Computed values

Within r2SCAN, CsAs4F13 (space group I-4) is found to have an effective mass of electrons in the (001) plane of 1.9 mₑ and an electron effective mass m_e* along the c direction of 9.6 mₑ.

Within r2SCAN, ThCN (space group C2/m) is found to have an electron mass parallel to the a-axis of 0.72 mₑ, an electron m* (∥ b) of 4.7 mₑ and an effective electron mass along c* of 11 mₑ.

Within r2SCAN+rVV10, UAuTlSe3 (space group Cmcm) is found to have an electron effective mass m_e* along the c direction of 1.0 mₑ, an electron mass parallel to the a-axis of 2.6 mₑ and an electron m* (∥ b) of 4.3 mₑ.

Within r2SCAN, CaCO3 (space group P2_1) is found to have an electron effective mass in a direction tilted 2 degrees from the perpendicular to the ab plane of 1.4 mₑ, an electron m* (∥ b) of 2.0 mₑ and an electron m* at 2° relative to the a axis of 2.1 mₑ.

SnPbCd2K4 (space group Amm2) was studied in r2SCAN, where its electron mass parallel to the a-axis equals 0.26 mₑ, its electron m* (∥ b) equals 0.68 mₑ and its electron effective mass m_e* along the c direction equals 1.9 mₑ.

CsAsCl4 (space group P21) was studied in r2SCAN+rVV10, where its electron m* (∥ b) equals 0.23 mₑ.

Within r2SCAN, TiMg2Y3S8 (space group R-3m) is found to have an effective mass of electrons in the (001) plane of 1.2 mₑ and an electron effective mass m_e* along the c direction of 0.79 mₑ.

BeKCsH4 (space group Cmcm) was studied in r2SCAN, where its electron effective mass m_e* along the c direction equals 0.55 mₑ, its electron mass parallel to the a-axis equals 0.67 mₑ and its electron m* (∥ b) equals 1.9 mₑ.

Within r2SCAN+rVV10, BaGeS3 (space group P2_1/c) is found to have an electron effective mass m* along a direction tilted 3° from the reciprocal axis a* of 0.47 mₑ, an electron effective mass at 3° from the c axis of 1.3 mₑ and an electron m* (∥ b) of 4.1 mₑ.

Tl2LaPrS4 (space group P2/m) was studied in r2SCAN+rVV10, where its electron m* (∥ b) equals 0.85 mₑ, its electron m* at 3° relative to the a axis equals 0.94 mₑ and its electron effective mass in a direction tilted 3 degrees from the perpendicular to the ab plane equals 3.5 mₑ.

Within r2SCAN+rVV10, CsDySiS4 (space group P212121) is found to have an electron m* (∥ b) of 0.84 mₑ and an electron mass parallel to the a-axis of 1.4 mₑ.

Pm2TeS2 (space group P-3m1) was studied in r2SCAN+rVV10, where its effective mass of electrons in the (001) plane equals 0.49 mₑ and its electron effective mass m_e* along the c direction equals 0.82 mₑ.

Within r2SCAN, TaLi5O5 (space group C2/m) is found to have an electron m* (∥ b) of 0.56 mₑ, an electron effective mass in a direction tilted 29 degrees from the perpendicular to the ab plane of 1.8 mₑ and an electron m* at 29° relative to the a axis of 6.1 mₑ.

Within r2SCAN+rVV10, CuBaKBr4 (space group P2_1/m) is found to have an electron effective mass at 3° from the c axis of 0.35 mₑ, an electron m* (∥ b) of 0.36 mₑ and an electron effective mass m* along a direction tilted 3° from the reciprocal axis a* of 0.46 mₑ.

Within r2SCAN+U, Ni2Tl2NaF7 (space group I4/mmm) is found to have an effective mass of electrons in the (001) plane of 0.57 mₑ and an electron effective mass m_e* along the c direction of 7.6 mₑ.

Sr2MgO6H6 (space group P2_1/c) was studied in r2SCAN, where its electron m* at 3° relative to the a axis equals 0.44 mₑ and its conduction-band effective mass normal to that direction equals 0.46 mₑ.

CaNiPt3O8 (space group R-3m) was studied in r2SCAN+U, where its effective mass of electrons in the (001) plane equals 1.7 mₑ and its electron effective mass m_e* along the c direction equals 3.5 mₑ.

CaLa4Cu6S10 (space group P-1) was studied in r2SCAN, where its electron m* at 15° relative to [1−11] equals 0.98 mₑ, its electron effective mass m* along a direction tilted 25° from the reciprocal axis b* equals 1.5 mₑ and its electron m* at 16° relative to [10−1] equals 2.8 mₑ.

Within r2SCAN+rVV10, ordered Rb0.5K1.5AuBi (space group Pm) is found to have an electron m* (∥ b) of 0.20 mₑ, an electron effective mass m* along a direction tilted 8° from the reciprocal axis a* of 0.60 mₑ and an electron effective mass at 8° from the c axis of 0.68 mₑ.

Within r2SCAN+rVV10, C13H8CuN7S (space group P2_1/m) is found to have an electron m* (∥ b) of 17 mₑ and an electron effective mass m_e* along the c direction of 23 mₑ.

CaAlIO6 (space group P-31c) was studied in r2SCAN, where its effective mass of electrons in the (001) plane equals 0.63 mₑ and its electron effective mass m_e* along the c direction equals 1.1 mₑ.

ordered Rb0.5K1.5S (space group Pmc2_1) was studied in r2SCAN+rVV10, where its electron m* (∥ b) equals 0.33 mₑ, its electron effective mass m_e* along the c direction equals 0.33 mₑ and its electron mass parallel to the a-axis equals 0.35 mₑ.

CoTeO3 (space group Pnma) was studied in r2SCAN+U, where its electron mass parallel to the a-axis equals 10 mₑ, its electron m* (∥ b) equals 14 mₑ and its electron effective mass m_e* along the c direction equals 15 mₑ.

Within r2SCAN, IrRbCs2O4 (space group I-4m2) is found to have an effective mass of electrons in the (001) plane of 2.0 mₑ and an electron effective mass m_e* along the c direction of 2.6 mₑ.

Within r2SCAN+U+rVV10, FeRb4SbCl12 (space group P4/mmm) is found to have an effective mass of electrons in the (001) plane of 1.1 mₑ and an electron effective mass m_e* along the c direction of 2.1 mₑ.

Ra2CeNbO6 (space group C2/m) was studied in r2SCAN+U, where its electron effective mass m* along a direction tilted 3° from the reciprocal axis a* equals 1.1 mₑ and its conduction-band effective mass normal to that direction equals 0.68 mₑ.

YAgRbF5 (space group C2/c) was studied in r2SCAN, where its electron m* (∥ b) equals 0.63 mₑ, its electron m* at 2° relative to [101] equals 0.64 mₑ and its electron m* at 7° relative to [10−1] equals 0.68 mₑ.

In2Se2S (space group I4_1md) was studied in r2SCAN+rVV10, where its effective mass of electrons in the (001) plane equals 0.25 mₑ and its electron effective mass m_e* along the c direction equals 0.28 mₑ.

C30H14CuF8O4 (space group P-1) was studied in r2SCAN+rVV10, where its effective mass of electrons in the [1−10] direction equals 17 mₑ.

TlGe2VBr8 (space group P-3) was studied in r2SCAN+U+rVV10, where its electron effective mass m_e* along the c direction equals 28 mₑ.

Within r2SCAN, Na5SiAs3 (space group P2_1/c) is found to have an electron m* (∥ b) of 0.57 mₑ, an effective electron mass along c* of 0.63 mₑ and an electron mass parallel to the a-axis of 1.9 mₑ.

Within r2SCAN, K2NiNp3O12 (space group C2/m) is found to have an electron m* (∥ b) of 25 mₑ.